crystal; space group; theory; surface energy σ [J/m^2]
V₈WGe(132) surface; I4₁/a; r²SCAN; 2.60